Simulation summary

Formula	Symmetry	System	Functional	Remark	Result
reaction TaCp2N* → TaCpN* + (Cp)* on N-terminated ε-TaN(10-11)	-	-	harmonic transition-state theory on RPBE//rev-vdW-DF2	an adsorbate's ring lies on the surface, and has nearly left its metal	log10 kf(200 °C) in s⁻¹ 11.2; log10 kf(300 °C) in s⁻¹ 11.6; log10 kf(400 °C) in s⁻¹ 11.8
4H-SiC	P63mc, no. 186	Sc dopant on a Si site neighboring a F dopant on a C site, 4H polytype, charge -1, spin 1/2, on the hexagonal site of Si and the quasi-cubic site of C, about Cs symmetry, nucleus: C with 4 Si at 1.88 to 1.89 Å, 6.36 Å from the atom with the most spin, mean of 2 alike	DD-PBE0 on HSE06 geometries	-	¹³C Fermi contact term a 13.2 MHz; dipolar ¹³C hyperfine coupling constant T (A∥ = a_iso + 2T) 0.88 MHz; local spin population from Voronoi analysis 0.011 electrons
alpha-quartz SiO2	P3221, no. 154	Zr dopant on a Si site neighboring a S dopant on an O site, charge -1, spin 1/2, about C1 symmetry, nucleus: S with 1 Si at 2.02 Å and 1 Zr at 2.47 Å, part of the defect, 2.47 Å from the atom with the most spin	PBEsol on HSE06 geometries	-	CQ(³³S) -15.0 MHz; local spin population from Voronoi analysis 0.056 electrons
hydroxylated α-Al2O3(0001) surface with 15.3 bridging OH groups per nm²	-	band of the scissor of CH2 bonded to two C (one mode per cell) at the reacting site after the step O-H* + Ru(EtCp)2 → O-Ru(EtCp)* + EtCpH, cell covering 1.4 square nanometres	r2SCAN+rVV10	not checked against measurements; the product may have lower forms	surface-normal component of the infrared intensity per cell 0.0 km/mol
shorted metal-ferroelectric-metal structure of Pca2_1 HfO2(001) with W(110) as top and bottom electrodes	-	8 cation planes thick, bcc W strained to fit the film, abrupt single-domain model, polarization counted from cubic fluorite, with 1/2 N added for each outermost cation at its top interface, polarized away from the top interface	RPBE on r2SCAN+rVV10 geometries	the same calculation in HSE06 missed its lab check	n-type Schottky barrier with polarisation pointing away from the interface 1.80 eV; electron Schottky barrier height with polarization pointing toward the interface 2.19 eV; hole barrier Φh at the interface with negative bound polarization charge 2.78 eV; hole barrier Φh at the interface with positive bound polarization charge 2.39 eV
a-In-Zn-O (cation ratio In:Zn = 1:5)	-	O atom (bonded to 1 In and 3 Zn at 1.96 to 2.16 Å), quenched sample no. 5, free of defects	r²SCAN	such values missed their lab check; a learned potential made the glass	¹⁷O NMR quadrupolar coupling parameter C_Q 2.24 MHz; quadrupole asymmetry parameter η 0.47
a single W adatom on Al(111) with Pd in a quarter of its top layer	-	-	r2SCAN+rVV10	not checked against measurements; the adatom is metastable, as it's lower once it enters or rearranges the surface; it may sink or react before it hops; the adatom is partly embedded, or the surface buckles under it; functionals disagree on its spin; the added element's arrangement is assumed	Ed (hopping, easiest direction) 1.208 eV; adatom–substrate atom exchange barrier 0.008 eV
HNMe2 adsorbed on fluorinated hexagonal La2O3(0001), with 15.0 F per nm²	-	non-dissociative adsorption, θ = 0.83 nm⁻²	r2SCAN+rVV10	one of several forms of this termination; the surface is metastable, as it has a lower form	shortest bond length between an N atom of the adsorbate and an La atom of the surface 2.65 Å; largest change in C-N bond length on adsorption 0.015 Å
reaction of the F⁻ anion with TaO(OH)2–OTaO(OH)2 (model compound for Ta2O5) that cleaves the Ta–O linkage in water	-	1 further explicit water, [etchant] = 1 M, path with the metal binding the incoming group first	LC-ωPBE-D3(BJ)/SMD//B3LYP-D4	this method missed its lab check; includes the metal's uptake of water; the metal may hold too few waters; with so few waters the separated reactants lie too high, so the etchant seems too reactive; forms with a further bridge, which can be much lower, were left out	relative Gibbs energy of the pre-reactive complex (25 °C, separated reactants as zero) -39.8 kJ mol⁻¹; relative free energy of the pre-cleavage intermediate carrying a new non-aqua ligand on the metal (25 °C, sum of isolated reactants set to zero) -98.9 kJ mol⁻¹; free energy of the second transition state (Ta–O bond breaking) relative to the isolated reactants at 25 °C -50.8 kJ mol⁻¹; ΔGPC relative to isolated reactants (T = 25 °C) -52.9 kJ mol⁻¹
acidic In–O hydrolysis (cluster: In(OH)2(H2O)-OIn(OH)2(H2O), model for: In2O3, etchant: aq. H3O⁺)	-	reactants plus 3 explicit H2O, etchant conc. 1 M, hydrolysis route	r2SCAN-D4/SMD//B3LYP-D4	this method missed its lab check; the change with temperature is unreliable; the metal has fewer neighbors than in many solids, so may react far more easily than its film; the metal may hold too few waters; ωB97M-V's barriers on metals are below measured ones; forms with a further bridge, which can be much lower, were left out	base-10 logarithm of the per-bond Eyring rate in s⁻¹ at 80 °C and an etchant concentration of 1 mol L⁻¹ 6.5; base-10 logarithm of the per-bond Eyring rate in s⁻¹ at 160 °C and an etchant concentration of 1 mol L⁻¹ 7.9
bare GaN(10-10) surface	-	reaction NH3(g) → NH2* + H* (dissociative adsorption; NH2 goes to the In atom and H to the N atom) at two bonded surface atoms (bare In and bare N), cell cross-section 1.32 nm² parallel to the surface	HSE06-D3(BJ)//r2SCAN+rVV10	r2SCAN+rVV10 missed its lab check on barriers	activation energy from the adsorbed state 0.83 eV; transition-state energy relative to the separated reactants -0.86 eV; backward reaction barrier 1.25 eV
ceria (CeO2)	Fm-3m	Li on Ce's site	DD-RSH-CAM	this charge state isn't settled	nearest-neighbour Li–O distance, charge state +3 1.93 Å; displacement of Li from the lattice site in charge state +3 0.79 Å